Computed values

According to r2SCAN on HSE06 geometries, substitutional Ti on the Hf site adjacent to substitutional Sn on the Hf site in monoclinic HfO₂ (P2₁/c) (charge +1, spin 1/2, about C1 symmetry, nucleus: O with 1 Ti at 1.89 Å and 2 Hf at 2.16 to 2.21 Å, 2.58 Å from the atom with the most spin) has a ¹⁷O quadrupole coupling constant of -2.07 MHz and an atomic spin population (Voronoi partitioning) of 0.114 electrons.

At the r2SCAN on HSE06 geometries level, P on Si's site next to Y on Hf's site in HfSiO4 (I41/amd) (charge +1, spin 1/2, about Cs symmetry, nucleus: O with 1 Si at 1.69 Å, 1 Hf at 2.25 Å and 1 Y at 2.48 Å, with the most spin) shows a ¹⁷O quadrupole coupling constant of -6.17 MHz and an atomic spin population (Voronoi partitioning) of 0.437 electrons.